DFT results

formula & symmetry & system & theory & remark & highest-frequency Γ mode without LO–TO splitting [cm-1] \\
\hline
Ta3Cr3N4 & P4mm & - & PET-OMat-S (machine-learned potential) & without LO-TO splitting & 665 \\
B2 RhAl & Pm-3m & at 3 GPa & DFT (PBEsol) & without LO-TO splitting & 294 \\